Computed values

Task: estimate the HSE result for the cesium gold fluoride Cs$_2$AuF$_4$ in P4/mmm.
Answer: largest sphere-integrated Au moment magnitude 0.57 Bohr magnetons and largest sphere-integrated F moment magnitude 0.10 Bohr magnetons

Q: What does HSE give for K$_2$O$_8$P$_2$V in P4bm?
A: The largest sphere-integrated V moment magnitude is 0.71 Bohr magnetons and the largest sphere-integrated O moment magnitude is 0.10 Bohr magnetons.